Simulation summary

| Formula | Symmetry | System | Functional | Remark | Result |
|---|---|---|---|---|---|
| AlNbHf2 | #63 | neutral Hf self-interstitial, 32-atom simulation cell, with respect to the elemental phases | r²SCAN | - | formation enthalpy 4.7 eV |
| ULi6O6 | #166 | Cl atom occupying an O lattice site, 1 out of 24 | HSE06 | doubtful: it includes the strain energy of another functional's geometry | substitution energy E_sub 2.0 eV |
| Ga2Cu3Mg(10-10) surface | #194 | 7.2 Å thick film | r²SCAN | doubtful | electronic DOS in a window of about ±0.2 eV centered on the Fermi energy 0.414 states/eV per atom |
| CrMoNb6 | #139 | - | optPBE-vdW | - | electronic DOS in a window of about ±0.2 eV centered on the Fermi energy 1.046 states/eV per atom |